* Cu2InAlS4 (space group I-4): r²SCAN in-plane electron effective mass m*ab 0.21 m_0, electron effective mass along the c axis 0.23 m_0
* LaIr2P2 (space group P4/nmm): r²SCAN perceptual lightness L* 73, CIELAB red-green coordinate a* -2, CIE b* 7, C* value in CIELAB color space 7
* Sb2Br9 (space group P-3m1): r2SCAN+rVV10 (remark: elastically unstable) mass per unit volume 3.62 g cm⁻³
* Ni₄MoTi₅ (space group P4/mmm, #123): r²SCAN nearest-neighbour bond length d(Ti–Ni) 2.58 Å, nearest-neighbour bond length d(Ti–Mo) 2.66 Å
* BiInAg₆ (space group P6̄m2, #187): r²SCAN per-atom electron population of the occupied Bi(6s) states 1.9, occupied Bi 6s band center relative to the Fermi level -11.09 eV, per-atom electron population of the occupied Bi(6p) states 3.7, occupied Bi 6p band center relative to the Fermi level -3.39 eV
* PtN₂O₆ (space group P2₁/c, #14): r2SCAN+rVV10 cohesive energy with SOC 3.88 eV per atom
* CuTaSi (space group Imma, #74): r²SCAN imaginary part of the interband dielectric function at 0.5 eV 69, imaginary part of the interband dielectric function at 0.75 eV 46, imaginary part of the interband dielectric function at 1 eV 30, imaginary part of the interband dielectric function at 1.25 eV 29, imaginary part of the interband dielectric function at 1.5 eV 27, imaginary part of the interband dielectric function at 2 eV 22
* Zn₄CuRh (space group Cmcm, #63): r²SCAN formation energy -0.24 eV per atom
* PuCuFrTe₃ (space group Cmcm, #63): r2SCAN+rVV10 avg. Bader charge (Fr) 0.78 e, avg. Bader charge (Cu) 0.19 e, avg. Bader charge (Pu) 1.60 e, avg. Bader charge (Te) -0.86 e
* Ru₂ReN₁₀H₃₀Cl₁₀ (space group C2/m, #12): r2SCAN+rVV10 mass per unit volume 2.63 g cm⁻³
* Li2Mn(SO4)2 (space group P21/c): r2SCAN+U per-atom electron population of the occupied Mn(3d) states 5.2, VBM-referenced center of mass of the occupied Mn 3d partial DOS -1.84 eV, per-atom electron population of the occupied S(3p) states 1.2, VBM-referenced center of mass of the occupied S 3p partial DOS -7.12 eV, per-atom electron population of the occupied O(2p) states 5.0, VBM-referenced center of mass of the occupied O 2p partial DOS -3.83 eV
* Mg₅Y (space group P6/mmm, #191): r²SCAN per-atom electron population of the occupied Y(4d) states 2.5, occupied Y 4d band center relative to the Fermi level -1.16 eV
* Mn₄As₆S₃ (space group R3m, #160): r²SCAN volume per atom 19.6 Å^3/atom
* Sc8Ni2Al (space group C2/m): r²SCAN per-atom electron population of the occupied Sc(3d) states 1.9, occupied Sc 3d band center relative to the Fermi level -1.33 eV, per-atom electron population of the occupied Ni(3d) states 8.8, occupied Ni 3d band center relative to the Fermi level -2.40 eV, per-atom electron population of the occupied Al(3p) states 2.7, occupied Al 3p band center relative to the Fermi level -1.97 eV
* RuCoLaSrO₆ (space group Pc, #7): r2SCAN+U electron DOS mass mde 11 m_0, effective density of states for electrons at T = 300 K 9.5e+20 cm⁻³, energy offset of the next same-spin conduction band 0.00 eV, effective mass of a hole (m*h) 5.1 m_0, mh* (DOS) 6.9 m_0, effective valence band density of states (300 K) 4.5e+20 cm⁻³
* AuNaO₂ (space group Cmcm, #63): r²SCAN energy above the ground-state hull 51 meV per atom, cohesive energy 3.40 eV per atom, mass per unit volume 7.13 g cm⁻³, heat of formation with spin-orbit effects included -0.879 eV per atom